Calculated properties

When a neutral As_Sb center in In6PAs3Sb2 [#115] (supercell size: 24 atoms) is calculated with HSE06, the calculated HOMO-LUMO energy gap ΔE_HL is 0.179 eV.